Computed values

crystal; symmetry; method; theoretical band-gap energy [eV]; measured
MnTcCl6; R-3; r2SCAN+U; 1.51; -
CsHgCl2F; I4/mcm, No. 140; hybrid DFT (HSE06); 1.71; -
BaAgSi; Immm, No. 71; DFT (r2SCAN); 0.00; -
Zn2(PO4)(OH); P-1; hybrid DFT (HSE06); 5.43; -
LaAgO2; R-3m, No. 166; r2SCANh; 4.05; -
CaThF6; P-6m2, No. 187; PBE0; 8.64; -
BaSrCaP2; P21/m; r2SCANh; 2.22; -
La2MgZrO6; P2_1/c, No. 14; hybrid DFT (HSE06); 5.94; -
Cs2LiAlF6; P4/mmm, No. 123; hybrid DFT (HSE06); 8.92; -
Au3In3Sn4Bi2; P3m1, No. 156; DFT (r2SCAN); 0.00; -
Tl2Cu3O4; I4/mmm, No. 139; DFT (r2SCAN); 0.00; -
trigonal Mg3As2; -; hybrid DFT (HSE06); 1.53; Mg3As2 (cubic, Ia-3): band gap = 2.6 eV